Computed values

According to r²SCAN+rVV10, BaCuAgSb2 (001) (space group P4/nmm, #129) (Cu termination above 2 Sb and, on the other side, Ba termination above Sb) has a mean E_surf of 0.84 J/m2 and a tensile surface stress averaged over both faces and all in-plane directions of 0.2 N/m.